Simulation summary

HSE06 predicts that the (0 0 1) face of Ga<sub>2</sub>La<sub>5</sub> (C2/c, No. 15) (8.7 Å thick) (remark: doubtful: the cells may differ in a second way, such as a distortion that only some of them made, so their differences needn't come from the stated change) has a work function of 2.7 eV.
PBEsol predicts that the (11-20) face of AsAuN<sub>2</sub>Ti<sub>4</sub> (P-6m2, No. 187) (4.6 Å thick) has a work function of 3.8 eV.